Calculated properties

formula; symmetry; functional; remark; alloy formation enthalpy from the Pnma parent compounds NiGe and NiSi [meV per atom]
Ni₄SiGe₃; #6; r2SCAN; doubtful: it includes the strain energy of another functional's geometry; 7.832
Ni₄Si₃Ge; #6; r2SCAN; doubtful: it includes the strain energy of another functional's geometry; 9.017